Calculations on gaseous RuOF3 with ωB97M-V//ωB97X-D3(BJ) yield a ground-state spin multiplicity of 2.

With rev-vdW-DF2, we obtain for the reaction NHN* → N2* + H* on Ru(10-15) a N-H distance in the transition state (breaking bond) of 1.45 Å, a magnitude of the transition state's imaginary frequency (rigid slab) of 1192 cm-1, a net Bader charge on the adsorbate in the transition state of -1.00 e and a zero-point correction to the forward barrier of -0.18 eV.

Calculations on wurtzite GaN with Lu on 8.33% of the cation sites ((0001) film at +3% biaxial strain, one quasi-random Ga44Lu4N48 cell) with r²SCAN (remark: not checked against measurements) yield a lattice constant a of 3.325 Å and a lattice constant c of 5.119 Å.

With HSE06-D3(BJ)//r2SCAN+rVV10, we obtain for the reaction [C2H3O2]* + WF6 → F* + [C2H3O2]WF5 at a full inhibitor layer of acetic acid (bound by AcOH + NH2* → C2H3O2* + NH3; 4.3 per nm²) on a-Si3N4 with an areal density of 4.3 per nm² for NH2 and 4.3 per nm² for NH (in-plane cell area 1.16 nm²) (remark: not checked against measurements; a higher saddle may lie on the way; from a constrained structure, not a true saddle; its edge-sharing tetrahedra may be unusually reactive; one patch of a glass that a learned potential made; the slab has a lower form) a transition-state energy (relative to the separated reactants) of 1.02 eV and an activation barrier (from the adsorbed state) of 1.53 eV.

Calculations on Ti at the Σ5 (310)[001] symmetric tilt grain boundary in fcc Cu (substituting for Cu, 1.24 solute atoms per nm²) with GGA-PBEsol yield a magnetic moment of the Ti solute of 0.00 μB.

With transition-state theory on RPBE//r2SCAN+rVV10, we obtain for the etch step *Rh + *Cl → RhCl(g) (the Rh is an adatom, and takes Cl from the terrace) on Cl-covered Rh(111) (1.0 Cl atoms per nm² on the terrace) (0.99 nm² slab cell) (remark: not checked against measurements; its electronic state is in doubt; r2SCAN+rVV10's magnetism here may be an artefact; the products lie above the transition state) a log10 of the rate constant of crossing the barrier in s⁻¹ (25 °C) of 9.8, a log10 of the rate constant of crossing the barrier in s⁻¹ (250 °C) of 11.2 and a log10 of the rate constant of crossing the barrier in s⁻¹ (600 °C) of 11.9.

With transition-state theory on rev-vdW-DF2//r2SCAN+rVV10, we obtain for the reaction SiH2Cl2(g) → SiHCl2* + H* (dissociative adsorption) at the two atoms of one dimer (bare Si and bare Si) on clean Si(001)-2×1 at an in-plane strain of −3.0% (in-plane supercell area 2.22 nm²) (remark: r2SCAN+rVV10 missed its lab check on barriers) a log10 of the rate constant of crossing the barrier in s⁻¹ (from the adsorbed state, 800 °C) of 10.2 and a log10 of the rate constant of crossing the barrier in s⁻¹ (from the adsorbed state, 1000 °C) of 10.5.

With harmonic transition-state theory on rev-vdW-DF2, we obtain for the dissociation of Mo(HF)NF5* into MoNF5* and HF* on Mo/N-terminated β-Mo2N(001) (remark: this method missed its lab check on barriers; no saddle, as the path falls straight to the products; a reactant or product has no intact minimum) a log10 of the backward rate constant in s⁻¹ (300 °C, per site at unit coverages) of 7.2.

Calculations on polar Pca2₁ HfO2 containing La on 12.5% of cation sites together with compensating O-site vacancies on 3.12% of O sites (fully relaxed, one Hf28La4O62 special quasirandom structure (SQS), single-domain, x_1 along the long axis and x_3 along P, with P referenced to fluorite) with HSE (remark: not checked against measurements; the polar phase is strongly distorted) yield an elastic constant C44 of 69 GPa, an elastic constant C55 of 46 GPa and an elastic constant C66 of 84 GPa.

Calculations on a missing Ga atom (v_Ga) in IGZO (P2/m) (Ga and Zn ordered in rows, charge -2, spin 1/2, about Cs symmetry, nucleus: O with 3 In at 2.09 to 2.10 Å, 3.22 Å from the atom with the most spin) with r2SCAN on HSE06 geometries (remark: this charge is never the stable one; a lower, rearranged state exists; the state is in doubt) yield a quadrupole coupling eQVzz/h of ¹⁷O of 2.98 MHz and a net spin on the atom (in its Voronoi cell) of 0.044 electrons.

Calculations on the gas-phase reaction GaHF2 → GaHF + F with a collision-limit estimate on ωB97M(2)//PBE0-D3(BJ) (remark: not checked against measurements) yield a log10 of an upper bound on the high-pressure rate constant in s⁻¹ (200 °C) of -41.4, a log10 of an upper bound on the high-pressure rate constant in s⁻¹ (300 °C) of -31.1 and a log10 of an upper bound on the high-pressure rate constant in s⁻¹ (400 °C) of -24.0.

Calculations on H2O adsorbed on a full inhibitor layer of 3-hexyne (bound by hexyne → C6H9* + ½ H2; 2.8 per nm²) on bare TiN(100) (1.78 nm² cell) with r2SCAN+rVV10 yield a shortest distance from the molecule's O to the surface's Ti of 2.18 Å and a net Bader charge of the adsorbed molecule of -0.03 e.

Calculations on Cu at an interstitial site (Cu_i) in 3C-silicon carbide (F-43m) (lowest-energy structure on the migration pathway) with HSE (remark: not checked against measurements) yield an isotropic principal value of the elastic dipole (positive if it expands the crystal) (charge +1, Fermi level at the valence band top) of 14.6 eV.

With r²SCAN, we obtain for an O atom (bonded to 4 In; 2.76 Å from the defect) at interstitial H (charge -1; as a hydroxyl; nearest metals In at 2.4 Å, In at 2.5 Å, In at 2.6 Å, In at 2.8 Å and In at 3.1 Å) in amorphous In2O3 (remark: not checked against measurements; a learned potential made the glass; the structure isn't a minimum in HSE06; metals trap two of the electrons, and in HSE06 such forms are almost never as stable as charge +1; includes a lasting rearrangement of the glass; without the cell's charged background, about 0.2 eV higher per unit of positive charge; with the core hole its sign may differ) an initial-state O 1s binding-energy shift (relative to its element's mean in the defect-free film) of -0.17 eV and an initial-state O 1s binding-energy shift (relative to the same atom without the defect) of -0.03 eV.

With scalar-relativistic r2SCAN, we obtain for an isolated neutral Ca–Te atom pair (lowest-energy state found, ratio of the interatomic potential to the unscreened nuclear repulsion) (remark: not checked against measurements) a screening function (1.2 Å apart) of 0.00671, a screening function (1.3 Å apart) of 0.00495, a screening function (1.4 Å apart) of 0.00367, a screening function (1.5 Å apart) of 0.00270, a screening function (1.6 Å apart) of 0.00197 and a screening function (1.8 Å apart) of 0.000911.

With r2SCAN+rVV10, we obtain for monolayer GeS in the SnS structure (at +4% strain along the zigzag axis with the other axis held, in a form with the polar displacement turned along the zigzag axis, on the polar form's lattice) (remark: not checked against measurements) an energy relative to the polar form of 756.00 meV per 4-atom cell.

With r2SCAN+rVV10, we obtain for the etch step (*O)3SiF + HF(g) + HF(g) → (*O)2SiF2 + *OH + HF(g) (HF breaking the Si-O back bond, with a second HF as the proton's relay) on α-cristobalite SiO2(101) with 4.9 F per nm² (1.63 nm² cell) a Si-F distance at the transition state (a bond that the reaction forms) of 1.85 Å, a F-H distance at the transition state (a bond that the reaction forms) of 1.10 Å, a O-H distance at the transition state (a bond that the reaction forms) of 1.16 Å, a F-H distance at the transition state (a bond that the reaction breaks, shorter of two) of 1.19 Å, a F-H distance at the transition state (a bond that the reaction breaks, longer of two) of 1.19 Å and a Si-O distance at the transition state (a bond that the reaction breaks) of 1.75 Å.

Calculations on oxygen vacancy in amorphous indium–gallium–zinc oxide (In:Ga:Zn atomic ratio 2:3:1) (number of atoms: 174, sample index: 5) with DD-PBE0 (remark: a learned potential made the glass; not checked against measurements) yield a transition level below conduction band (+2/0, between each charge's most stable site) of 0.08 eV.

With B2GP-PLYP-D3(BJ)//ωB97X-D3(BJ), we obtain for the gas-phase dissociative electron attachment e⁻ + RhOBr2 → RhOBr⁻ + Br (remark: not checked against measurements) a thermochemical threshold energy at 0 K of -0.25 eV.

With r²SCAN, we obtain for F at an interstitial site (F_i) in ruthenium monosilicide (Pm-3m) (P_F2 = 1 bar, solid solution only, compounds not considered) (remark: not checked against measurements) a log10 of the solubility in F atoms per host atom (100 °C) of -35.8, a log10 of the solubility in F atoms per host atom (400 °C) of -21.6 and a log10 of the solubility in F atoms per host atom (800 °C) of -15.0.

With r²SCAN, we obtain for an O atom (bonded to 4 In; 3.41 Å from the defect) at interstitial H (charge -1; as H on metal; nearest metals In at 1.9 Å, In at 2.1 Å, In at 3.6 Å, In at 3.7 Å and In at 3.8 Å) in amorphous InZnO_x (In/Zn = 2/1) (remark: not checked against measurements; a learned potential made the glass; usually not the lowest form at this charge; without the cell's charged background, about 0.2 eV higher per unit of positive charge; with the core hole its sign may differ) an initial-state O 1s binding-energy shift (relative to its element's mean in the defect-free film) of -0.04 eV and an initial-state O 1s binding-energy shift (relative to the same atom without the defect) of -0.02 eV.

With ωB97M-V//ωB97X-D3(BJ), we obtain for the gas-phase fragmentation of precursor ion [InCl3(AsH3)]⁻ (a loose complex) to product ion [InCl2(AsH3)]⁻ by neutral loss of Cl (remark: not checked against measurements) a dissociation energy at 0 K of 2.77 eV.

With r2SCAN-D4/SMD//B3LYP-D4, we obtain for the aqueous cleavage of the Hf-O bond of Hf(OH)3-OTi(OH)3 (a cluster model of doped or mixed HfO2) by H2O2 (keeping its O-O bond) (3 further explicit waters, etchant at 1 mol/L, an alternative to the lowest path found, a path on which the metal first binds the new group) (remark: this method missed its lab check; the metal has fewer neighbors than in many solids, so may react far more easily than its film; the metal may hold too few waters; ωB97M-V's barriers on metals are below measured ones; forms with a further bridge, which can be much lower, were left out) a Gibbs energy barrier at 25 °C (largest rise from the reactants or any minimum reached first) of 76.3 kJ/mol.

Calculations on the reaction TaCl5 → TaCl4* + Cl* at a full inhibitor layer of butanethiol (bound by BuSH → C4H9S* + ½ H2; 5.9 per nm²), less one molecule per cell, on bare (110) face of molybdenum (lateral cell area 1.54 nm², under 10 Pa of gas) with transition-state theory on r2SCAN+rVV10 (remark: not checked against measurements; from a constrained structure, not a true saddle; the adsorbed precursor is ionized, so this holds only at about one per cell; the product can fall back, so it assumes a further step that takes 1 s; the top may be a constrained point on the way into the layer; with estimated vibrations) yield a log10 of the net rate per site in s⁻¹, ignoring competing reactions (250 °C) of -10.0, a log10 of the net rate per site in s⁻¹, ignoring competing reactions (400 °C) of -10.8 and a log10 of the net rate per site in s⁻¹, ignoring competing reactions (550 °C) of -11.4.